Ga on Ge's site in GeTa2O6 [Cc] (in the growth that favours it most) was studied in r²SCAN with HSE06 band edges, where its formation energy at the VBM for charge state +1 equals -0.03 eV, its formation energy at the VBM for charge state 0 equals 1.56 eV and its formation energy at the VBM for charge state -1 equals 3.29 eV.
Within r²SCAN with HSE06 band edges, the point defect N$_\text{S}$ in IrSbS [Pbca] (growth conditions most conducive to defect formation) is found to have a formation energy at the VBM for charge state +1 of 2.96 eV, a formation energy at the VBM for charge state 0 of 3.52 eV and a formation energy at the VBM for charge state -1 of 4.18 eV.
Within r²SCAN with HSE06 band edges, the point defect H$_\text{i}$ in alpha-silver gallium oxide [R$\bar{3}$m] (reservoirs: phases into which the host would decompose) is found to have a formation energy at the VBM for charge state +1 of 0.44 eV, a formation energy at the VBM for charge state 0 of 2.42 eV and a formation energy at the VBM for charge state -1 of 4.95 eV.
The point defect Cr$_\text{Sc}$ in wolframite-type scandium niobate (growth conditions most conducive to defect formation) was studied in r²SCAN with HSE06 band edges, where its formation energy at the VBM for charge state +3 equals -4.77 eV, its formation energy at the VBM for charge state +2 equals -3.48 eV, its formation energy at the VBM for charge state +1 equals -1.90 eV, its formation energy at the VBM for charge state 0 equals 0.02 eV, its formation energy at the VBM for charge state -1 equals 4.40 eV and its formation energy at the VBM for charge state -2 equals 9.04 eV.
Within r²SCAN+rVV10 with HSE06 band edges, the point defect O$_\text{P}$ in K$_{3}$Na$_{2}$SnP$_{3}$ (potassium sodium tin phosphide) [Cmce] (16g site at (0.16, 0.22, 0.6), under growth conditions most favorable to the defect) (remark: further charges may be stable) is found to have a formation energy at the VBM for charge state +1 of 0.61 eV and a formation energy at the VBM for charge state -1 of 3.82 eV.
Within r²SCAN with HSE06 band edges, the point defect H$_\text{i}$ in potassium gallium hydride [Pnma] (reservoirs: phases into which the host would decompose) is found to have a formation energy at the VBM for charge state +1 of -2.37 eV, a formation energy at the VBM for charge state 0 of 1.15 eV and a formation energy at the VBM for charge state -1 of 5.68 eV.
The point defect V$_\text{Se}$ in Cu$_{2}$CdSiSeS$_{3}$ [Cm] (growth conditions most conducive to defect formation) was studied in r²SCAN with HSE06 band edges, where its formation energy at the VBM for charge state +2 equals 1.08 eV, its formation energy at the VBM for charge state +1 equals 2.04 eV, its formation energy at the VBM for charge state 0 equals 1.79 eV, its formation energy at the VBM for charge state -1 equals 3.65 eV and its formation energy at the VBM for charge state -2 equals 5.78 eV.
Within r²SCAN with HSE06 band edges, the point defect O$_\text{N}$ in L-Mg$_{2}$NF (growth conditions most conducive to defect formation) is found to have a formation energy at the VBM for charge state +1 of -1.70 eV, a formation energy at the VBM for charge state 0 of 1.86 eV and a formation energy at the VBM for charge state -1 of 6.20 eV.
The point defect O$_\text{i}$ in SbO(AsO$_{4}$) [P2$_{1}$2$_{1}$2$_{1}$] (growth conditions most conducive to defect formation) was studied in r²SCAN with HSE06 band edges (remark: further charges may be stable), where its formation energy at the VBM for charge state +2 equals -0.41 eV, its formation energy at the VBM for charge state +1 equals 1.79 eV, its formation energy at the VBM for charge state 0 equals 3.36 eV, its formation energy at the VBM for charge state -1 equals 6.73 eV and its formation energy at the VBM for charge state -2 equals 10.04 eV.
Li on Ca's site in rock-salt CaO [Fm-3m] (in the growth that favours it most) was studied in r²SCAN with HSE06 band edges (remark: further charges may be stable), where its formation energy at the VBM for charge state +1 equals 2.37 eV, its formation energy at the VBM for charge state 0 equals 1.68 eV and its formation energy at the VBM for charge state -1 equals 2.57 eV.
The point defect V$_\text{S}$ in Rb$_{3}$Ac$_{2}$BiS$_{6}$ (rubidium actinium bismuth sulfide) [C2/m] (Wyckoff site 8j, x = 0.23, y = 0.34, z = 0.71, optimal growth conditions for forming the defect) was studied in r²SCAN+rVV10 with HSE06 band edges, where its formation energy at the VBM for charge state +2 equals -1.10 eV, its formation energy at the VBM for charge state +1 equals 0.73 eV, its formation energy at the VBM for charge state 0 equals 2.69 eV and its formation energy at the VBM for charge state -1 equals 5.80 eV.
The point defect Nb$_\text{Si}$ in Mg$_{2}$Si$_{2}$As$_{3}$P [C2] (growth conditions most conducive to defect formation) was studied in r²SCAN with HSE06 band edges, where its formation energy at the VBM for charge state +1 equals 1.63 eV, its formation energy at the VBM for charge state 0 equals 2.41 eV, its formation energy at the VBM for charge state -1 equals 4.07 eV and its formation energy at the VBM for charge state -2 equals 6.67 eV.